DFT results

| formula | symmetry | method | unscreened plasma energy of the conduction electrons [eV] | smallest principal Drude plasma energy ħω_p [eV] | lowest bulk plasmon energy [eV] | Q$_{LSP}$ (−ε′/ε″) at 633 nm | fraction of incident sunlight absorbed by an opaque specimen [%] | T$_{lum}$ (film thickness 10 nm) [%] |
|---|---|---|---|---|---|---|---|---|
| RhPd$_{2}$Zn$_{3}$Ga$_{3}$ | No. 189 | DFT-r2SCAN | 5.71 | 4.89 | 15.01 | 0.26 | 34 | 28 |